Simulation summary

α-quartz SiO2(10-10) with 7.6 vicinal silanols per nm², band of the rock of CH3 bonded to Si (the highest in wavenumber of 3 such; 3 modes per cell) at the reacting site after the step O-H* + SiMe3(NMe2) → O-SiMe3* + HNMe2, 1.3 nm² cell by r²SCAN+rVV10 (remark: such values missed their lab check in r2SCAN+rVV10; the product may have lower forms) → lower end of the band's harmonic frequency range 861 1/cm, harmonic wave number of the uppermost mode in the band 869 1/cm